First-principles data

Task: estimate the DFT-r2SCAN result for body-centered cubic Nb.
Answer: D(E) averaged from about 0.2 eV below to about 0.2 eV above EF 1.450 states/eV per atom and average electron speed at the Fermi level 5.863 10⁵ m/s

Q: What does PET-OMAD-S (machine-learned potential) give for TaNbC2 (C2/c)?
A: The Voigt–Reuss–Hill shear modulus is 145.0 GPa, the Young's modulus E in the Hill approximation is 373.1 GPa, the highest Γ-point phonon frequency of the simulation cell is 686.8 cm^-1, the total-energy difference E − E(ordered C2/m) is 0.092 meV per atom, the Voigt-Reuss-Hill Poisson ratio ν_VRH is 0.286 and the speed of sound (longitudinal, polycrystalline) is 6.563 km/s.

Q: What does PET-OMat-S (machine-learned potential) give for MnCoB2 (I-4m2)?
A: The E_form is -0.44 eV per atom.

Q: What does SevenNet-l3i5 (machine-learned potential) give for ZrNbTi2O8 (C222, orthorhombic)?
A: The lowest ω_opt(Γ) (< 0 if imaginary) is 60.81 cm^-1.

Task: estimate the DFT (LDA) result for InBNP (P3m1, trigonal).
Answer: E_form -0.17 eV per atom

Task: estimate the DFT (LDA) result for MoSSe (P-6m2, hexagonal) (remark: doubtful).
Answer: conduction-band effective mass 0.61 mₑ

Task: estimate the PBEsol+SOC result for hcp Ta.
Answer: D(E) averaged from about 0.2 eV below to about 0.2 eV above EF 1.327 states/eV per atom

Q: What does TPSS give for LuCr4Al8 (I4/mmm, tetragonal) (at a pressure of 4 GPa)?
A: The D(E) averaged from about 0.4 eV below to about 0.4 eV above EF is 0.728 states/eV per atom.

Q: What does DFT-r2SCAN give for Mg2Cd3ZnTe6 (C222) (+1% uniaxial strain along [100])?
A: The unit-cell edge length a is 6.522 Å, the length of lattice vector b is 19.30 Å, the cell length c is 6.410 Å, the density ρ is 5.009 g/cc, the mean nearest-neighbor separation is 2.754 Å and the shortest bond length from Te to its first coordination sphere is 2.671 Å.

Q: What does DFT (LDA) give for Sn3Si7 (R3m, rhombohedral)?
A: The E_form is 0.14 eV per atom.

Task: estimate the DFT-PBEsol result for Al2PAs (R3m, rhombohedral) (+3% equibiaxial strain in (0001)).
Answer: lowest ω_opt(Γ) (< 0 if imaginary) 87.83 cm^-1 and average ε∞ 9.175

Task: estimate the PBE+D3 result for T′-La2CuO4 (I4/mmm) (+0.5% uniaxial strain along [100]).
Answer: strain energy per atom 0.165 meV per atom and uniaxial stress (+ tensile, − compressive) 0.724 GPa

In the lab, LaAlO3 (R-3c) shows a band gap of 5.6 eV (perovskite).
Task: estimate the GW (G0W0 from PBE) result for rhombohedral perovskite LaAlO3.
Answer: calculated Eg^dir 6.040 eV

Q: What does DFT-PBEsol give for V3BiSb (R-3m) (+1% biaxial strain in the (0001) plane)?
A: The D(E) averaged from about 0.2 eV below to about 0.2 eV above EF is 1.193 states/eV per atom, the strain energy per atom is 2.338 meV per atom and the average in-plane stress (σxx + σyy)/2 (tensile > 0) is 1.841 GPa.

Q: What does revPBE give for ScInO3 (R32) (+1% biaxial strain in the (0001) plane)?
A: The conduction-band effective mass is 0.36 mₑ.

Q: What does DFT (LDA) give for GeSi9 (R3m, rhombohedral) (+1.5% equibiaxial strain in (0001))?
A: The hole effective mass mh* harmonically averaged over directions is 0.215 mₑ, the strain energy per atom is 5.884 meV per atom and the average in-plane stress (σxx + σyy)/2 (tensile > 0) is 3.107 GPa.